{"formula": "MoOBr4", "sg": "I4", "case": "Cl-on-O substitution, 1-in-5 replacement", "xc": "MS1", "remark": "doubtful: it includes the strain energy of another functional's geometry", "substitution energy [eV]": 2.14}
{"formula": "Cs3TeO3F3", "sg": "R3", "case": "Cl-on-O substitution, 1-in-9 replacement", "xc": "r²SCAN", "substitution energy [eV]": 0.83}
{"formula": "ordered In0.5Ga0.5N", "sg": "Pm", "case": "Zn-on-In substitution (site 2 of 3), 1-in-6 replacement", "xc": "HSE06", "substitution energy [eV]": 1.59}
{"formula": "NiP2", "sg": "Pnnm", "case": "Co-on-Ni substitution, 1-in-8 replacement", "xc": "r²SCAN", "substitution energy [eV]": -0.34}
{"formula": "ordered Ba0.75Ca0.25", "sg": "C2/m", "case": "La-on-Ca substitution, 1-in-8 replacement", "xc": "MACE-MPA-0 (machine-learned potential)", "substitution energy [eV]": 0.54}
{"formula": "Ge4SSe3", "sg": "Pc", "case": "Cl substituting for Se (site 2 of 3), 1 in 12", "xc": "r²SCAN", "remark": "doubtful: it includes the strain energy of another functional's geometry", "substitution energy [eV]": 0.48}
{"formula": "TaW2S6", "sg": "Cm", "case": "N-on-S substitution (site 1 of 6), 1-in-30 replacement", "xc": "HSE06+D3(BJ)", "substitution energy [eV]": 2.24}
{"formula": "Cd3Zn5Te8", "sg": "Pmm2", "case": "Cl substituting for Te (site 5 of 6), 1 in 16", "xc": "TM", "remark": "doubtful: it includes the strain energy of another functional's geometry", "substitution energy [eV]": 0.34}